Computed values

Task: estimate the rev-vdW-DF2 result for a neutral C interstitial in Pd3Al [I4/mcm] (32-atom cell, Al-rich) (remark: doubtful: it includes the strain energy of another functional's geometry).
Answer: defect formation energy 1.38 eV

Q: What does SevenNet-l3i5 (machine-learned potential) give for the neutral point defect V_{Sr} in Ge₃PdSr [I4mm] (25-atom cell, from the pure elements)?
A: The defect formation energy is 2.79 eV.

Task: estimate the MS-PBEl result for the neutral point defect Zn_{Mg} (12-fold site) in Mg₈SrZn₄ [C2/m] (26-atom cell, from the pure elements) (remark: doubtful: it includes the strain energy of another functional's geometry).
Answer: defect formation energy -0.15 eV

Task: estimate the MACE-MPA-0 (machine-learned potential) result for a neutral O interstitial in La6RhZn2 [P-62m] (27-atom cell, from the pure elements).
Answer: defect formation energy -5.33 eV